DFT results

When randomly distributed substitutional Si on Mo sites in trimolybdenum silicide (space group Pm3̄n, no. 223) (12.0 defects per 100 lattice sites, i.e. 16% of the Mo sublattice, static lattice, directionally averaged) is calculated with PBEsol + Kubo-Greenwood (remark: not checked against measurements), the residual resistivity ρ_0 is 118 micro-ohm cm and the residual resistivity per unit defect concentration is 9.9 μΩ cm per % of sites.
We ran LDA + Kubo-Greenwood on PBEsol geometries on randomly placed Al atoms on Ta sites in Ta2N (space group P-3m1) (3.0 per 100 lattice sites, or 5% of the Ta sites, atoms at rest, averaged over directions) (remark: not checked against measurements) and found that its residual resistivity ρ_0 is 26.3 micro-ohm cm and its residual resistivity per unit defect concentration is 8.7 μΩ cm per % of sites.
When randomly distributed B interstitials in copper (space group Fm3̄m, no. 225) (2.9 defects per 100 lattice sites, static lattice, directionally averaged) is calculated with PBEsol + Kubo-Greenwood (remark: not checked against measurements), the residual resistivity ρ_0 is 12.1 micro-ohm cm and the residual resistivity per unit defect concentration is 4.2 μΩ cm per % of sites.
When vacancies created by randomly removing Al atoms in zirconium trialuminide (space group Pm3̄m, no. 221) (5.8 defects per 100 lattice sites, i.e. 8% of the Al sublattice, static lattice, directionally averaged) is calculated with r2SCAN + Kubo-Greenwood on PBEsol geometries (remark: not checked against measurements), the residual resistivity ρ_0 is 36.0 micro-ohm cm and the residual resistivity per unit defect concentration is 6.2 μΩ cm per % of sites.